compound  space group  system  method  result
AuGe4  Ccce  -  r2SCAN meta-GGA  a 5.955 Å; b lattice parameter 10.71 Å; unit-cell parameter c 5.961 Å; ρ 8.514 g/cm3; mean distance to the closest neighbouring atom 2.624 Å; shortest Ge–X distance (X in the first shell) 2.609 Å
C13H11Br2N2Sb  Cm  -0.8% biaxial strain in the (001) plane  HSE06 hybrid DFT  conduction-band effective mass 2.95 m_0
Cu3Ni4Zn  I4/mmm  -1.6% biaxial strain in the (100) plane  r2SCAN meta-GGA  cell volume per atom 10.8 A^3/atom
MoPt3  Pm-3m  +1.5% biaxial strain in the (001) plane, other dimensions held  r2SCAN meta-GGA  density of electronic states g(E) within roughly 0.2 eV on either side of the Fermi level 0.722 states/eV per atom; spin polarisation in the vicinity of the Fermi level 71.09 %; largest on-site spin moment 1.726 Bohr magnetons; total energy per atom referenced to zero strain 11.30 meV per atom; mean in-plane normal stress in the tension-positive convention 7.916 GPa